Computed values

DFT (r2SCAN) run on Pr₂Ni₂In (P4/mbm) finished: Fermi-surface variation of the superconducting energy gap Δ calculated with r2SCAN = 36 %, ξ0 (clean limit, r2SCAN) = 377 nm, London magnetic penetration depth of the defect-free crystal from r2SCAN = 67 nm, λ⟨ω²⟩ (r2SCAN) = 73 meV², logarithmic average phonon frequency ω_log in r2SCAN = 10.3 meV
Boltzmann equation in r²SCAN run on Ag₂BeGeO₄ (I4̄) finished: proportion of κL due to wave-like phonon tunnelling at room temperature (Boltzmann equation, r2SCAN) = 15.95 %, r2SCAN Boltzmann-transport lattice thermal conductivity anisotropy (highest/lowest direction) at room temperature = 1.55, minimum principal component of κph(300 K) from the BTE at the r²SCAN level = 1.25 W m-1 K-1, mean phonon Γ/ω at room temperature (r2SCAN BTE) = 4.20 %, κl,avg at room temperature (r²SCAN) = 1.71 W m-1 K-1
DFT (r2SCAN) run on Li₂CaGeO₄ (I4̄2m) finished: ε_inf = 3.13, lowest optical phonon frequency ω_opt(Γ) = 184 cm⁻¹, top of the phonon spectrum at Γ with the LO–TO correction applied = 811 cm⁻¹, mean wavenumber of the polar vibrational modes = 254 cm⁻¹
PBEsol, for the best-conducting or the mean polarisation run on HfNbN (P4/nmm), wavelength: 555, thickness: 200 (remark: above a zero of ε1 at 2.57 eV that is too damped to count) finished: lowest plasmon energy (best-conducting or mean polarization) = 12.49 eV
r²SCAN+rVV10 run on SrIrIn2 (Cmcm) finished: compression modulus = 65 GPa
DFT (r2SCAN) run on ordered In₁.₅Al₀.₅O₃ (R3) finished: computed VBM–CBM gap = 2.44 eV
DFT (r2SCAN) run on Ba₂ZnAs₂ (Ibam), (120) slab finished: surface energy per unit area = 0.51 J m-2
DFT (r2SCAN) run on B2 ScCo finished: site magnetic moment (max.) = 1.19 μB, magnetisation μ0M = 0.00 T, absolute value of the spin polarization at EF = 0.00 %
DFT (r2SCAN) run on delafossite-type CuTaN₂ finished: ε_inf = 13.37, lowest optical phonon frequency ω_opt(Γ) = 66 cm⁻¹, top of the phonon spectrum at Γ with the LO–TO correction applied = 794 cm⁻¹, mean wavenumber of the polar vibrational modes = 89 cm⁻¹
DFT (r2SCAN) run on CaIr₂Ga₂ (Fddd) finished: net magnetic moment μ = 0.00 μB/atom
DFT (r2SCAN) run on Pr₂Co₁₅Ga₂ (R3̄m) (remark: 4f moments left out) finished: net magnetic moment μ = 1.26 μB/atom
r²SCAN+U run on MgNi₄O₈ (R3̄m) finished: mass density = 4.81 g/cm3, decomposition energy ΔEd (compound minus competing phases) = 57 meV/atom
r²SCAN+U run on Sr₄Fe₃O₁₀ (I4/mmm) finished: modulus of rigidity = 85 GPa, Young's modulus (Y) = 214 GPa
r²SCAN with independent particles and HSE06's gap, at 589 nm run on Rb₃BiO₃ (P2₁3) finished: birefringence at 589 nm (if below the direct band gap) = 0.000, refractive index at 589 nm (for photon energies below the direct gap) = 1.84
DFT (r2SCAN) run on Na₅Pd₂Tl₅ (C2/m) finished: V/N = 23.4 Å3/atom
DFT (r2SCAN) run on Ba₂Cd₃Sn (Fmmm) finished: E_f = -0.51 eV/atom
DFT (r2SCAN) run on antiperovskite Mn3RhN (Pm-3m) finished: E_f = -0.51 eV/atom
DFT (r2SCAN) run on MoSi2-type FeAl2 (I4/mmm), no spin finished: mass density = 4.88 g/cm3, cohesive energy = 4.20 eV/atom
vdW-DF-cx run on SrMg₃Ga₂ (C2/m) finished: E_f = -0.29 eV/atom
DFT (r2SCAN) run on Rh₄GaGe₃ (R3) finished: compression modulus = 145 GPa
r²SCAN+rVV10 run on Zn₃MoN₄ (Pmn2₁), (120) slab finished: surface energy per unit area = 1.29 J m-2
r²SCAN+rVV10 run on LiCu₅I₆ (P3m1) finished: lowest optical phonon frequency ω_opt(Γ) = 8 cm⁻¹, highest zone-centre vibrational wavenumber excluding the longitudinal-optical (LO) shift = 375 cm⁻¹
DFT (r2SCAN) run on Mg2Si2As3P (C2) finished: V/N = 22.7 Å3/atom
hybrid DFT (HSE06) run on Ba₆BiP₃ (Pmn2₁) finished: computed VBM–CBM gap = 1.36 eV